Q: What does HSE06 give for In$_{2}$Ag$_{2}$MgSr [P$\bar{3}$m1] (-0.5% biaxial strain parallel to (0001)) (remark: doubtful)?
A: The E$_{strained}$ − E$_{unstrained}$ is 0.520 meV per atom.